First-principles data

## Mo(110), with half a layer of O in threefold hollows (2×1), surface Mo atom (bonded to 2 O and 10 Mo, and to O of the adsorbate; 1.1 Å below the adsorbate-free surface's top heavy atom; one of 2 alike) beside reacted H2O2 (split into 2 × OH (on Mo)), coverage 0.89 per nm²
r²SCAN+rVV10 results
remark: other products may be lower
smallest bond length d(Mo–O): 2.04 Å
length of the longest molybdenum–oxygen bond: 2.07 Å
minimum Mo–Mo bond length: 2.69 Å
longest Mo–Mo bond length: 3.17 Å
distance from surface Mo to the bonded O atom of the adsorbate: 2.22 Å

## fully H-covered Si(110) (one terminal H per top Si), Mo atom (in Cl2HMoO2; bonded to 2 O, H and 2 Cl) of reacted MoO2Cl2 (turned into Cl2HMoO2 (with H from the slab, on Si)), coverage = 0.80/nm2
r²SCAN+rVV10 results
remark: other products may be lower
smallest bond length d(Mo–O): 1.66 Å
length of the longest molybdenum–oxygen bond: 1.86 Å
Mo–H bond length: 1.69 Å
smallest bond length d(Mo–Cl): 2.29 Å
length of the longest molybdenum–chlorine bond: 2.30 Å
vertical offset Δz from the highest non-H atom of the pre-adsorption surface: 3.1 Å